First-principles data

Compound; System; Theory; Remark; Result
Ti_Si at the (112)[1-10] symmetric tilt grain boundary in C11b WSi2; most favorable segregation site, 1 solute per 0.82 nm²; r²SCAN; -; "shortest Ti-Si distance from the solute 2.52 Å; shortest Ti-W distance from the solute 2.66 Å; Bader charge of the Ti solute 1.34 e; Voronoi volume of the Ti solute 16.8 Å³"
Ti substituting for Co at the coincidence interface of Si-terminated CoSi2(111) with β-Si3N4(0001); most stable site, one solute atom per 0.49 nm², matched at 4:1 surface cells, rotated by 0°, Si3N4 strained by -1.2% and -1.2%; r²SCAN; an idealized interface, with no sites tried inside the Si3N4; "shortest Ti-Si distance from the solute 2.55 Å; shortest Ti-N distance from the solute 3.12 Å; shortest Ti-Co distance from the solute 3.28 Å; Bader charge of the Ti solute 1.25 e; Hirshfeld magnetic moment of the Ti solute 0.60 μB; Voronoi volume of the Ti solute 16.2 Å³"